{"compound": "Zn2SiO4", "space_group": "Pbca", "system": "interstitial Ar", "method": "r²SCAN", "volume that one added Ar atom takes up [Å³]": 23.2, "change of the cell's net moment with one Ar atom added [μB]": 0.00}